{"compound": "Ge2 Hg3 K2 Se8(0 0 1)", "space_group": "Aea2, no. 41", "method": "r2SCAN+rVV10", "surface energy γ [J m⁻²]": 0.36}
{"compound": "Ge2 Te3(0 1 -1)", "space_group": "P1, no. 1", "method": "DFT (r2SCAN)", "surface energy γ [J m⁻²]": 0.13}